Simulation summary

amorphous In-Ga-Zn oxide (In:Ga:Zn = 2:3:1), O atom (bonded to 2 In, 1 Ga and 1 Zn at 2.01 to 2.19 Å), defect-free, quenched sample 6
functional: HSE06 on r2SCAN geometries
remark: such values missed their lab check; a learned potential made the glass; the sign means little, as η is near 1
¹⁷O QCC (C_Q): 3.03 MHz

amorphous indium zinc oxide with an atomic In:Zn ratio of 1:2, O atom (bonded to 3 Zn; 2.63 Å from the defect) at an O vacancy (charge 0; the missing O was bonded to 3 Zn; nearest metals Zn at 1.5 Å, Zn at 1.7 Å, Zn at 1.7 Å, Zn at 2.9 Å and Zn at 3.2 Å)
functional: LAK on r2SCAN geometries
remark: such values missed their lab check; a learned potential made the glass
¹⁷O QCC (C_Q): 4.59 MHz